{"formula": "gaseous ReMe⁺", "case": "sextet, cation of: methylrhenium", "xc": "ωB97X-D3(BJ)", "distance between Re and C [Å]": 2.042}